Computed values

Formula, Space group, Case, Functional, Remark, Result
V₃Al, No. 123, -, r2SCAN, -, volume 13.7 Å³/atom
TiTaMnNi, No. 216, -, PBEsol, without LO-TO splitting, highest zone-center phonon 259 cm-1
Hf₂CS MAX phase, No. 194, -, r2SCAN, -, resistivity at 300 K 14.1 μΩ cm
HgZnCd₂SSe₃, No. 8, -, HSE06, -, density 5.922 g/cm³; mean distance to the nearest neighbour 2.516 Å; lattice constant a 13.96 Å; lattice constant b 4.220 Å; lattice constant c 7.340 Å; β of the conventional cell 99.84 °
Mg₂InRu₃Ir₃Sn₃, No. 44, -, SevenNet-l3i5 (machine-learned potential), -, transverse speed of sound in a polycrystal 1.492 km/s; elastic Debye temperature 198.1 K
Pt₂PdGa, No. 123, -, HSE06, -, lowest optical phonon at the zone centre (negative if imaginary) 68.39 cm⁻¹
Rb₂BaCd₂O₄, No. 12, -, DD-RSH-CAM, -, computed band gap 4.15 eV
HfTi₄S₁₀, No. 12, "(001) biaxial strain, ε = +0.8%", rVV10, -, volume 20.4 Å³/atom
MgSc₂SiN₄, No. 121, -, r2SCAN, -, formation energy -1.52 eV/atom
LiRhS2, R-3m, -, HSE06, -, lattice constant a 3.532 Å; lattice constant c 17.44 Å; density 4.600 g/cm³; mean distance to the nearest neighbour 2.445 Å
CsSr₂F₅, No. 139, -, WC, doubtful, hole mass (harmonic mean over directions) 3.443 m_e
CaBeZn₂S₄, No. 156, -, LDA, -, computed band gap 2.18 eV
BaSrZnSeO₆, No. 216, -, r2SCAN, -, electron effective mass 0.18 m_e
Ba₄MgSe₅, No. 166, -, mBJ, -, computed smallest direct gap 3.046 eV
MgZr₃Ti₂, No. 123, -, PET-OMat-S (machine-learned potential), -, volume 21.2 Å³/atom
Ti₂VAu, No. 40, -, BEEF-vdW, -, volume 16.0 Å³/atom